First-principles data

According to r²SCAN+D4, RbMg4Bi3 (space group P4/mmm) has a softest optical mode frequency at q = 0 (negative if unstable) of 43.47 cm^-1.